DFT results

With r2SCAN meta-GGA, we obtain for C at the asymmetric 52.2° grain boundary (3 -4 0)/(2 -11 10) (Σ75) in bcc W (lowest arrangement found, 2.66 solute atoms per nm²) a minimum C–W separation of 2.01 Å, an average Bader charge of the C solute atoms of -1.57 e and a mean volume of the Voronoi polyhedra centred on solute carbon atoms of 11.2 Å^3.